Computed values

Compound  Symmetry  Method  Remark  Result
BaLaCl5  C2/c  HSE06  -  calculated E_g 5.50 eV
Y7FeI12  R-3  r2SCAN+rVV10  -  mean atomic volume 36.4 Å³ per atom
Cu4Au5Ga2  C2/m  r²SCAN  -  density of electronic states at ε_F 0.27 per eV per atom
Fe2Pd5Pt  Pbam  r²SCAN  -  nearest-neighbour Fe–Pt distance 2.71 Å; nearest-neighbour Fe–Pd distance 2.72 Å; closest Pd–Pd contact distance 2.73 Å
PtAl4Ge  P4/mmm  r²SCAN  -  avg. Bader vol. (Pt) 41.8 Å^3; avg. Bader vol. (Al) 8.0 Å^3; avg. Bader vol. (Ge) 33.0 Å^3
GdPtGe  Pnma  r²SCAN  -  relative change in magnetic moment per unit volumetric strain, (dM/M)/(dV/V) 0.00; bulk modulus (K) 124 GPa
Y2CoAl8  P4/mmm  r²SCAN  metallic, and in good metals electrons carry most of the heat  K/μ 1.22; longitudinal acoustic velocity 7.11 km/s; transverse acoustic velocity 4.45 km/s; mean acoustic wave velocity 4.90 km/s; Θ_D 559 K; minimal lattice thermal conductivity (k_min) 1.3 W/(m·K)
NaEuS2  R-3m  r²SCAN  -  V_zz(Na) -0.05 ×10²¹ V/m²; Na-site field-gradient asymmetry parameter 0.00; abs(C_Q) for Na 0.130 MHz; Na NQR frequency ν_NQR (highest line) 0.065 MHz; V_zz(S) 1.35 ×10²¹ V/m²; S-site field-gradient asymmetry parameter 0.00
LaScGaAl  F-43m  r²SCAN  -  bare Drude plasma energy 3.93 eV; position of the lowest plasmon resonance 5.25 eV; interband transition threshold 0.33 eV; quasi-static Q_LSPR (−ε_1/ε_2) at 633 nm 0.06; percentage of solar radiation absorbed by an opaque slab 40 %; T_vis of a 10 nm film 18 %
MgIn5S8  F-43m  r²SCAN  -  formation enthalpy -0.86 eV atom⁻¹
Ta6W5Ga  Immm  r²SCAN  metallic, and in good metals electrons carry most of the heat  K/μ 2.55; longitudinal acoustic velocity 4.64 km/s; transverse acoustic velocity 2.36 km/s; mean acoustic wave velocity 2.64 km/s; Θ_D 307 K; minimal lattice thermal conductivity (k_min) 0.79 W/(m·K)
HfZn  Cmcm  r²SCAN  -  Hf 5d PDOS at E_F (states/eV/Hf atom) 1.18; Zn 3d PDOS at E_F (states/eV/Zn atom) 0.028